## Al2SeS2 (space group I4_1md)
r²SCAN+rVV10 results
in-plane electron effective mass m*ab: 0.36 m_e
electron effective mass along c: 0.49 m_e

## NaClO4·2H2O (space group P-1)
r²SCAN+rVV10 results
conduction-band effective mass at 20° from the c axis: 0.56 m_e
electron m* at 3° relative to [11−1]: 0.57 m_e
electron m* at 11° relative to [1−10]: 0.63 m_e

## Ag6CuF8 (space group C2/m)
r²SCAN results
electron effective mass along [010]: 0.42 m_e
electron m* at 12° relative to the a axis: 0.44 m_e
me* at 12° from the ab-plane normal: 0.60 m_e

## Mn9Te8 (space group P1)
r²SCAN+rVV10 results
conduction-band effective mass at 3° from the c axis: 0.47 m_e
electron m* at 20° relative to [1−10]: 4.1 m_e
electron effective mass at 23° from the normal to the bc plane: 4.6 m_e

## Fr3BiF7 (space group Cm)
r²SCAN results
electron m* at 12° relative to the a axis: 1.2 m_e
me* at 12° from the ab-plane normal: 1.4 m_e
electron effective mass along [010]: 1.6 m_e

## MgCoMn3O8 (space group R-3m)
r²SCAN+U results
in-plane electron effective mass m*ab: 1.4 m_e
electron effective mass along c: 2.0 m_e

## Sc2AlF9 (space group P-3m1)
r²SCAN results
in-plane electron effective mass m*ab: 3.9 m_e
electron effective mass along c: 10 m_e

## TlMoO2(PO4) (space group Fddd)
r²SCAN results
electron effective mass along the a axis: 2.6 m_e
electron effective mass along c: 3.8 m_e
electron effective mass along [010]: 8.9 m_e